Simulation summary

We ran r²SCAN+rVV10 on bismuth-doped HfO2, antipolar orthorhombic phase (Pbca), 6.25% of cation sites doped, 1.56% of oxygen sites vacant as compensation (zero pressure, one Hf30Bi2O63 SQS) (remark: not checked against measurements) and found that its energy relative to the polar Pca21 phase is -12.7 meV per formula unit.